compound & case & functional & remark & result \\
\hline
bare (110)-oriented Mo & band of the in-plane vibration of H bonded to three Mo (mixed with the up-and-down vibration of H bonded to three Mo; the 2nd highest in wavenumber of 3 such; one mode per cell) at the reacting site before the step SiH2* → SiH* + H* (earlier: SiH4 dissociates at its bond to H, then the fragment gives H to the face), 1.1 nm² cell & r²SCAN+rVV10 & such values missed their lab check in r2SCAN+rVV10 & harmonic wavenumber 852 cm-1; harmonic wavenumber with D in place of H 603 cm-1 \\
C-type yttrium oxide & N–vacancy complex (N_O–V_Y), charge +1, C1 symmetry, local vibrational mode: the 2nd highest of 3 found about its light atoms, an asymmetric O-N-O stretch & HSE06 at r²SCAN's lattice & its lab check passed, but had no case like this; the defect has a further local mode, which wasn't calculated & harmonic wavenumber 954 cm-1 \\
hydroxylated m-HfO₂(-111) surface (OH coverage: 2.3 nm⁻² terminal, 2.3 nm⁻² bridging) & band of the O-H stretch of hydrogen-bonded OH bonded to two Hf (the lower in wavenumber of 2 such; one mode per cell) at the reacting site after the step O-H* + Si2Cl6 → O-Si(SiCl3)Cl2* + HCl (SiCl3 = trichlorosilyl), 1.3 nm² cell & rev-vdW-DF2 & such values missed their lab check in r2SCAN+rVV10; the product may have lower forms & harmonic wavenumber 3065 cm-1 \\
α-quartz SiO2(0001) with 9.7 geminal silanols per nm² & band of the symmetric Si-C stretch of CH3 bonded to Si (mixed with the symmetric Si-O stretch of O bonded to two Si; one mode per cell) at the reacting site after the step O-H* + SiMe3(NMe2) → O-SiMe3* + HNMe2, 1.4 nm² cell & r²SCAN+rVV10 & such values missed their lab check in r2SCAN+rVV10; the product may have lower forms; less sure, as it couples to atoms that were held & harmonic wavenumber 602 cm-1; harmonic wavenumber with D in place of H 545 cm-1 \\